Calculated properties

Q: What does rev-vdW-DF2 give for the band of the Si-O stretch of OH bonded to Si (mixed with the motion of the slab's own bonds; bend of CH bonded to two C and Ir; one mode per cell) at the reacting site after the step O-H* + Ir(MeCp)(chd) → O-Ir(chd)* + MeCpH (chd = 1,3-cyclohexadiene) on α-cristobalite SiO2(101) with a single-silanol density of 4.9 nm⁻² (cell area 1.6 nm²) (remark: the product may have lower forms)?
A: The average bond length for the stretching mode is 1.630 Å.